First-principles data

Crystal, Symmetry, System, Method, Remark, Result
Sn5Ge7, Cm, "thallium-on-tin substitution (site 2 of 5), 1 out of 10", HISS, -, density of electronic states g(E) within roughly 0.4 eV on either side of the Fermi level 0.129 states/eV per atom
SnInAl2Cu2Sc2, Cmmm, -, DFT (PBEsol), -, "density of electronic states g(E) within roughly 0.4 eV on either side of the Fermi level 0.448 states/eV per atom; E_mix (ref. ScCuAlSn and ScCuAlIn, both Pmmm) -5.060 meV/atom"
Y4AsPSe2, P2/m, "neutral yttrium vacancy (next to 1 As, 2 P and 3 Se), 32 atoms/cell", DFT-LDA, -, density of electronic states g(E) within roughly 0.4 eV on either side of the Fermi level 0.284 states/eV per atom
Zn2AuMg5, Fmmm, "neutral gold interstitial, 32 atoms/cell", MS-PBEl, -, density of electronic states g(E) within roughly 0.4 eV on either side of the Fermi level 0.309 states/eV per atom
NbPtS4, P-3m1, "Sb substituting for S (next to 3 Nb), 1 in 16", DFT (r2SCAN), -, density of electronic states g(E) within roughly 0.4 eV on either side of the Fermi level 0.311 states/eV per atom
Ba4CuPt7, P2/m, far pair, r²SCAN+SOC, -, density of electronic states g(E) within roughly 0.4 eV on either side of the Fermi level 0.441 states/eV per atom
β-diniobium carbide, -, -, WC, -, density of electronic states g(E) within roughly 0.4 eV on either side of the Fermi level 0.510 states/eV per atom
Mg9LaGa3, P-1, "Pb substituting for Mg (12-fold site), 1 in 18", DFT-LDA, -, density of electronic states g(E) within roughly 0.4 eV on either side of the Fermi level 0.389 states/eV per atom
pentavanadium octasulfide, C2/m, "phosphorus-on-vanadium substitution (site 1 of 3), 20% P substitution", DFT (r2SCAN), doubtful, density of electronic states g(E) within roughly 0.4 eV on either side of the Fermi level 0.321 states/eV per atom; spin polarization ratio near the Fermi energy 79.52 %
Ga3InTi2Ca, Fmm2, -, SCAN+rVV10, -, "density of electronic states g(E) within roughly 0.4 eV on either side of the Fermi level 0.734 states/eV per atom; E_mix (ref. CaTi2Ga4 and CaTi2In4, both I4/mmm) 22.54 meV/atom"
Ga3In3P2Sb4, Cm, "neutral antimony-on-gallium antisite defect (next to 2 P and 2 Sb), 36 atoms/cell", optB88-vdW, -, density of electronic states g(E) within roughly 0.4 eV on either side of the Fermi level 0.124 states/eV per atom
RhNbP, Pnma, -, optPBE-vdW, -, density of electronic states g(E) within roughly 0.4 eV on either side of the Fermi level 0.627 states/eV per atom
Ga4Pd3PtCa2, P-4m2, "neutral calcium-on-palladium antisite defect (5-fold site), 30 atoms/cell", MVS, -, density of electronic states g(E) within roughly 0.4 eV on either side of the Fermi level 0.412 states/eV per atom
Ta2TiSi2, P4/mbm, "germanium-on-silicon substitution, 1 out of 12", HSE12, -, density of electronic states g(E) within roughly 0.4 eV on either side of the Fermi level 0.202 states/eV per atom
Sc3CoGa3Ge2, P31m, "Cu substituting for Ge, 1 in 6", DFT-LDA, -, density of electronic states g(E) within roughly 0.4 eV on either side of the Fermi level 0.366 states/eV per atom
Mn4VHf, F-43m, -, LAK, doubtful, density of electronic states g(E) within roughly 0.4 eV on either side of the Fermi level 0.889 states/eV per atom; spin polarization ratio near the Fermi energy 2.76 %; maximum local spin moment 2.345 Bohr magnetons
Pt5CrAs, P4/mmm, "palladium-on-platinum substitution (12-fold site), 1 out of 20", DFT (r2SCAN), -, density of electronic states g(E) within roughly 0.4 eV on either side of the Fermi level 0.634 states/eV per atom; spin polarization ratio near the Fermi energy 62.45 %; net μ_spin per cell 13.42 Bohr magnetons; maximum local spin moment 3.282 Bohr magnetons
Ni2AuSn4, R-3m, "Pd substituting for Au, 1 in 4", r²SCAN+rVV10+SOC, -, density of electronic states g(E) within roughly 0.4 eV on either side of the Fermi level 0.346 states/eV per atom
A15 SnV3, Pm-3n, "indium-on-vanadium substitution, 1 out of 24", HSE12s, -, density of electronic states g(E) within roughly 0.4 eV on either side of the Fermi level 0.583 states/eV per atom
Pd7NiY2P4, C2, dopant pair: middle, DFT (r2SCAN), -, density of electronic states g(E) within roughly 0.4 eV on either side of the Fermi level 0.397 states/eV per atom; pair binding energy (negative = bound) 0.097 eV
Mo2W5Ta5, C2/m, -, rev-vdW-DF2, -, density of electronic states g(E) within roughly 0.4 eV on either side of the Fermi level 0.579 states/eV per atom
TiNbZn2, P4/mmm, "neutral Zn vacancy, 32-atom cell", hybrid DFT (HSE06), -, density of electronic states g(E) within roughly 0.4 eV on either side of the Fermi level 0.537 states/eV per atom
Co2Sc5Te, Fmmm, -, SCAN, -, density of electronic states g(E) within roughly 0.4 eV on either side of the Fermi level 0.887 states/eV per atom
PdZr2Si2, P4/mbm, "neutral silicon interstitial, 40 atoms/cell", HISS, -, density of electronic states g(E) within roughly 0.4 eV on either side of the Fermi level 0.235 states/eV per atom
Zr8Ge2C3N3, P-3m1, "neutral germanium-on-nitrogen antisite defect (site 2 of 2), 48 atoms/cell", DFT (r2SCAN), -, density of electronic states g(E) within roughly 0.4 eV on either side of the Fermi level 0.292 states/eV per atom
Ni7Fe2Y2La, C2, -, BEEF-vdW, "doubtful: the average over energy may be far from the value at the Fermi level itself, and can even change the other way", density of electronic states g(E) within roughly 0.4 eV on either side of the Fermi level 0.903 states/eV per atom
Pd3PtFe4, Pmma, "neutral platinum-on-palladium antisite defect (site 3 of 3), 32 atoms/cell", DFT (PBEsol), -, density of electronic states g(E) within roughly 0.4 eV on either side of the Fermi level 0.797 states/eV per atom; spin polarization ratio near the Fermi energy -49.09 %; net μ_spin per cell 51.26 Bohr magnetons; maximum local spin moment 2.935 Bohr magnetons
Ga2InRuSc4, R-3m, -, WC, -, density of electronic states g(E) within roughly 0.4 eV on either side of the Fermi level 0.471 states/eV per atom
BiPt12Mg3, P4/mmm, -, mBEEF, -, density of electronic states g(E) within roughly 0.4 eV on either side of the Fermi level 0.630 states/eV per atom
nickel aluminate spinel, -, "tin-on-aluminum substitution, 1 out of 16", DFT (PBEsol), -, density of electronic states g(E) within roughly 0.4 eV on either side of the Fermi level 0.420 states/eV per atom; spin polarization ratio near the Fermi energy -99.92 %; net μ_spin per cell 15 Bohr magnetons; maximum local spin moment 1.506 Bohr magnetons
Mo2NbSe2Te4, P3m1, "antimony-on-tellurium substitution (site 3 of 4), 1 out of 16", HISS, "doubtful: the cells may differ in a second way, such as a distortion that only some of them made, so their differences needn't come from the stated change", density of electronic states g(E) within roughly 0.4 eV on either side of the Fermi level 0.350 states/eV per atom
Sc2IrAl, P4/mmm, "neutral Al vacancy, 32-atom cell", DFT (r2SCAN), -, density of electronic states g(E) within roughly 0.4 eV on either side of the Fermi level 0.491 states/eV per atom